Simulation summary

Al₃PdZr₂ in R3̄m by DFT (r2SCAN) → density of states within about 0.2 eV of the Fermi level 0.884 states/eV per atom, Drude plasma energy (mean over directions) 3.360 eV, Drude plasma energy (in the basal plane) 3.082 eV, Drude plasma energy (along c) 3.855 eV, resistivity times mean free path, ρλ (mean over directions) 17.20 10⁻¹⁶ Ω m², resistivity times mean free path, ρλ (along c) 11.90 10⁻¹⁶ Ω m²
Ca2Rh3As in R-3m, +0.5% biaxial strain in the (0001) plane by hybrid DFT (HSE06) → density of states within about 0.2 eV of the Fermi level 0.386 states/eV per atom, energy relative to the unstrained cell 0.641 meV/atom, mean in-plane stress, positive in tension 1.032 GPa
Al₄NAs₃ in Amm2, +3% (010) biaxial strain by vdW-DF-cx (remark: doubtful: the average over energy may be far from the value at the Fermi level itself, and can even change the other way) → density of states within about 0.2 eV of the Fermi level 0.126 states/eV per atom
PdPtYLa in F4̄3m by OFR2 → density of states within about 0.2 eV of the Fermi level 0.645 states/eV per atom, mean Fermi velocity 5.966 10⁵ m/s
La3Zn2Ga in P4/mmm, +1.5% biaxial strain in the (100) plane, other dimensions held by AM05 → density of states within about 0.2 eV of the Fermi level 1.131 states/eV per atom
PdCo₄Fe in P3m1 by TASK → density of states within about 0.2 eV of the Fermi level 0.798 states/eV per atom, spin polarisation near the Fermi level -69.19 %, largest spin moment on one atom 2.981 μB
PtCo₄Ti in F4̄3m by DFT-PBEsol → density of states within about 0.2 eV of the Fermi level 1.497 states/eV per atom, spin polarisation near the Fermi level -70.88 %, shear modulus (Hill average) 89.13 GPa, Young's modulus (Hill average) 236.7 GPa, elastic constant C11 339.3 GPa, elastic constant C12 173.6 GPa
Zr₃CN in R3̄ by SOGGA → density of states within about 0.2 eV of the Fermi level 0.722 states/eV per atom